Interstitial Ga in wurtzite GaN (P63mc) (in its lowest form at each charge) was studied in HSE (remark: not checked against measurements), where its defect level E(+3/+2) − E_v, hydrostatic strain with ΔV/V₀ = -1.5% equals 1.984 eV, its defect level E(+3/+2) − E_v, hydrostatic strain with ΔV/V₀ = +1.5% equals 1.875 eV, its (+3/+2) charge transition level above the VBM at +2% biaxial strain in the (001) plane equals 1.898 eV, its (+3/+2) charge transition level above the VBM at -1% strain under uniaxial stress along [100], most favorable defect orientation equals 1.870 eV and its (+3/+2) charge transition level above the VBM at +1% strain under uniaxial stress along [100], most favorable defect orientation equals 1.914 eV.
the gas-phase electron-impact dissociative ionization Ge(SiH₃)₂ + e⁻ → SiH₃⁺ + Ge(SiH₃) + 2e⁻ was studied in CCSD(T)//ωB97X-D3(BJ) (remark: not checked against measurements), where its reaction threshold energy from thermochemistry at 0 K equals 10.57 eV.
Within r2SCAN+rVV10, Si-substituted Pca2₁ HfO₂, 6.25% of cation sites (in-plane lattice fixed to the polar phase's (001) plane at +1% biaxial strain, most stable orientation of this phase, one Hf₃₀Si₂O₆₄ special quasirandom structure) is found to have a Si effective coordination number of 5.3, an average length of bonds to Si of 1.801 Å, a Hf effective coordination number of 6.3, an average length of bonds to Hf of 2.116 Å, an O effective coordination number of 3.1 and an average length of bonds to O of 2.080 Å.
Within LAK on r2SCAN geometries, an O atom (bonded to 4 In; 3.47 Å from the defect) at interstitial H (charge -1; as a hydroxyl; nearest metals Ga at 2.5 Å, Zn at 2.7 Å, In at 2.8 Å, In at 3.1 Å and In at 3.1 Å) in low-density amorphous structure of InGaZnO₄ at 4.75 grams per cubic centimetre (remark: such values missed their lab check; a learned potential made the glass; metals trap two of the electrons, and in HSE06 such forms are almost never as stable as charge +1; includes a lasting rearrangement of the glass; the sign means little, as η is near 1) is found to have an oxygen-17 quadrupolar coupling C_Q of 2.03 MHz.